DFT results

In₂IrZr (Cmcm, #63) by r2SCAN -> plasma frequency 3.49 eV, rms Fermi velocity 6.55 ×10⁵ m/s, resistivity times mean free path 27.9 ×10⁻¹⁶ Ω m², lowest plasma frequency 1.99 eV, highest plasma frequency 4.48 eV, resistivity times mean free path along best axis 17.9 ×10⁻¹⁶ Ω m²
Cr₂BaTl₂O₈ (R-3m, #166) by r2SCAN -> bulk over shear modulus 3.84, longitudinal sound speed 3.09 km/s, transverse sound speed 1.36 km/s, mean sound speed 1.53 km/s, Debye temperature 180 K, minimum lattice thermal conductivity 0.50 W/(m K)
FeGa2Se3S (P1) by r2SCAN -> distance to the next valence band of its spin 0.76 eV
GeSeF (C2/m, #12) by r²SCAN+rVV10 -> nearest neighbours (Ge–F) 1.75 Å, nearest neighbours (Ge–Se) 2.35 Å
C₁₅H₁₉NO₃ (P2₁, #4) by r²SCAN+rVV10 -> nearest neighbours (H–O) 0.97 Å, nearest neighbours (C–H) 1.08 Å, nearest neighbours (C–O) 1.21 Å, nearest neighbours (C–C) 1.39 Å, nearest neighbours (C–N) 1.47 Å
YMgRh2Si2 (P-3m1) by r2SCAN -> interband ε2 (3 eV) 8.8, interband ε2 (5 eV) 6.8
CuY₂Ge₄O₁₂ (P-1, #2) by r²SCAN+U -> mean Bader basin volume (Y) 12.6 Å³, mean Bader basin volume (Cu) 10.6 Å³, mean Bader basin volume (Ge) 7.8 Å³, mean Bader basin volume (O) 15.4 Å³
PuBa₂CsO₆ (P2₁/c, #14) by r²SCAN+U -> net magnetic moment 0.10 μB/atom
Ga₈Ag₃Tb₃ (Immm, #71) by r2SCAN -> bulk modulus 90 GPa
Ag₈GeTe₆ (P1, #1) by r²SCAN+rVV10 -> electron mass (at 8° from [101]) 0.21 m_e, electron mass (at 11° from [1−1−1]) 0.40 m_e, electron mass (at 16° from [110]) 0.55 m_e
Pt2ZnGa4 (R-3m) by r2SCAN -> states at the Fermi level 0.42 per eV per atom
Mn₂Th₂Si₂C (C2/m, #12) by r2SCAN -> formation energy -0.58 eV/atom